Simulation summary

a free-standing (001) film of 6 cation layers cut from polar orthorhombic (Pca21) ZrO2, polar axis c, 1×2 cell, with 2 × (OH⁻ added on the positive face and H⁺ added on the negative face), doped with 2 Gd for Zr and 1 O vacancy per 53 Å² cell, dopants in the outermost cation layer at the polarization's negative face
functional: r²SCAN+rVV10
remark: this method missed its lab check; includes a lasting rearrangement of the host; the doped film is only metastable with the dopants in the middle; includes a rearrangement of a face with the dopants in the middle
segregation energy from the film's middle (negative if favorable): -0.301 eV per Gd